Simulation summary

crystal & symmetry & case & method & result & measured \\
\hline
lanthanum cobalt germanide (LaCoGe2) & Cmcm, no. 63 & - & r²SCAN & density 7.34 g cm⁻³; formation energy with respect to competing phases -22 meV per atom; E_coh 4.76 eV atom⁻¹; electronic DOS g(E_F) 0.34 per eV per atom & - \\
Sc4Al2O9 & P-3c1 & - & r²SCAN & density 3.96 g cm⁻³; formation energy with respect to competing phases 80 meV per atom; E_coh 6.84 eV atom⁻¹ & - \\
V-Tc-Ni compound V5TcNi2 & P-4m2, no. 115 & - & r²SCAN & density 7.75 g cm⁻³; formation energy with respect to competing phases 59 meV per atom; E_coh 5.07 eV atom⁻¹; electronic DOS g(E_F) 1.03 per eV per atom & - \\
Ba2NiIrO6 & I4/mmm & - & r2SCAN+U & density 7.87 g cm⁻³; formation energy with respect to competing phases 19 meV per atom & - \\
Mg3Ir8Ge4 & Pm-3m & - & r²SCAN & density 14.67 g cm⁻³; formation energy with respect to competing phases 68 meV per atom; E_coh 5.49 eV atom⁻¹; electronic DOS g(E_F) 0.15 per eV per atom & - \\
Cd2SnGeN4 & I-42m, no. 121 & - & r2SCAN+rVV10 & density 6.95 g cm⁻³; formation energy with respect to competing phases 109 meV per atom; E_coh 3.66 eV atom⁻¹ & - \\
tin tungsten oxide (Sn8W8O33) & P1, no. 1 & - & r2SCAN+U & density 7.31 g cm⁻³; formation energy with respect to competing phases 50 meV per atom & - \\
Ti9Au2C6Cl4 & P-31m, no. 162 & - & r²SCAN & density 5.76 g cm⁻³; formation energy with respect to competing phases 78 meV per atom; E_coh 5.89 eV atom⁻¹; electronic DOS g(E_F) 0.28 per eV per atom & - \\
CsLuScThTe2 & P4mm, no. 99 & - & r²SCAN & density 7.37 g cm⁻³; formation energy with respect to competing phases 100 meV per atom; E_coh 4.20 eV atom⁻¹; electronic DOS g(E_F) 0.66 per eV per atom & - \\
yttrium hafnium sulfide (Y2HfS5) & Pbam, no. 55 & - & r²SCAN & density 5.13 g cm⁻³; formation energy with respect to competing phases 55 meV per atom; E_coh 5.80 eV atom⁻¹ & - \\
CsRbNaFeF6 & F-43m, no. 216 & - & r2SCAN+U & density 4.31 g cm⁻³; formation energy with respect to competing phases 5 meV per atom & - \\
Pd-Ga-Al compound Pd4GaAl4 & P-4c2, no. 116 & - & r²SCAN & density 6.70 g cm⁻³; formation energy with respect to competing phases 260 meV per atom; E_coh 4.30 eV atom⁻¹; electronic DOS g(E_F) 0.32 per eV per atom & - \\
Hf2Sb & P4/nmm & - & GGA-PBEsol & density 12.43 g cm⁻³; formation energy with respect to competing phases 39 meV per atom; electronic DOS g(E_F) 0.61 per eV per atom & - \\
Ti12Pt2Au4C9 & R-3m & - & r²SCAN & density 9.18 g cm⁻³; formation energy with respect to competing phases 35 meV per atom; E_coh 6.40 eV atom⁻¹; electronic DOS g(E_F) 0.42 per eV per atom & - \\
Cs2AgUBr6 & I4/m & - & r2SCAN+rVV10 & density 5.01 g cm⁻³; formation energy with respect to competing phases 87 meV per atom; E_coh 3.60 eV atom⁻¹ & - \\
Nb-Ir compound NbIr3 & P63/mmc, no. 194 & - & r²SCAN & density 18.76 g cm⁻³; formation energy with respect to competing phases 7 meV per atom; E_coh 7.60 eV atom⁻¹; electronic DOS g(E_F) 0.35 per eV per atom & NbIr3 (L12, Pm-3m): density 18.8 g/cm³ \\
manganese aluminum boride (Mn2AlB) & P-6m2, no. 187 & - & r²SCAN & density 5.20 g cm⁻³; E_coh 4.16 eV atom⁻¹; electronic DOS g(E_F) 0.232 per eV per atom & - \\
scandium phosphide (Sc4P3) & I-43d, no. 220 & - & r²SCAN & density 3.63 g cm⁻³; formation energy with respect to competing phases 43 meV per atom; E_coh 5.21 eV atom⁻¹; electronic DOS g(E_F) 0.92 per eV per atom & - \\
MgCdZn2Te2Se2 & P21212 & - & r²SCAN & density 5.03 g cm⁻³; formation energy with respect to competing phases 64 meV per atom; E_coh 2.71 eV atom⁻¹ & - \\
Mg-Pt-Zn compound Mg24Pt16Zn9 & R3m, no. 160 & - & r²SCAN & density 8.53 g cm⁻³; formation energy with respect to competing phases 28 meV per atom; E_coh 3.64 eV atom⁻¹ & - \\
iridium boride (Ir3B) & P63/mmc, no. 194 & - & r²SCAN & density 19.63 g cm⁻³; formation energy with respect to competing phases 75 meV per atom; E_coh 6.94 eV atom⁻¹; electronic DOS g(E_F) 0.88 per eV per atom & - \\
Hf-Cu-Sn compound Hf3Cu2Sn & Cmcm, no. 63 & spin polarization neglected & r²SCAN & density 11.31 g cm⁻³; E_coh 5.16 eV atom⁻¹; electronic DOS g(E_F) 0.533 per eV per atom & - \\
rhodium copper hydride (RhCu3H) & P4/mmm, no. 123 & - & r²SCAN & density 9.52 g cm⁻³; formation energy with respect to competing phases 24 meV per atom; E_coh 3.88 eV atom⁻¹; electronic DOS g(E_F) 0.50 per eV per atom & - \\
Cs12Ag5BiCuTa5Te24 & F222, no. 22 & - & r²SCAN & density 5.23 g cm⁻³; formation energy with respect to competing phases 23 meV per atom; E_coh 3.34 eV atom⁻¹ & - \\